Computed values

r²SCAN+rVV10 gives the band of the Si-O stretch of OH bonded to Si (mixed with the bend of OH bonded to Si; motion of the slab's own bonds; 9 modes per cell) at the reacting site before the step O-SiMe3* + AlCl3 → O-AlCl2* + SiMe3Cl (earlier: SiMe3(NMe2) binds at O-H and loses NMe2 as HNMe2) on α-cristobalite SiO2(101) with 4.9 single silanols per nm² (1.6 nm² cell) (remark: such values missed their lab check in r2SCAN+rVV10) a position of the band's lowest-lying mode in the harmonic approximation of 889 cm^-1, a harmonic vibrational frequency of the band's highest mode of 975 cm^-1, a harmonic wavenumber ν̃ probed by a surface-normal electric field of 933 cm^-1 and a harmonic wavenumber for an electric field parallel to the surface of 912 cm^-1.
r²SCAN+rVV10 predicts that the band of the Hf-Cl stretch of Cl bonded to Hf (2 modes per cell) at the reacting site after the step O-H* + HfCl4 → O-HfCl3* + HCl on hydroxylated m-ZrO$_{2}$(001) with 7.5 bridging OH/nm² (simulation cell of 1.1 nm²) (remark: such values missed their lab check in r2SCAN+rVV10; the product may have lower forms; less sure, as it couples to atoms that were held) has a position of the band's lowest-lying mode in the harmonic approximation of 316 cm^-1, a harmonic vibrational frequency of the band's highest mode of 342 cm^-1, a harmonic wavenumber ν̃ probed by a surface-normal electric field of 342 cm^-1 and a harmonic wavenumber for an electric field parallel to the surface of 319 cm^-1.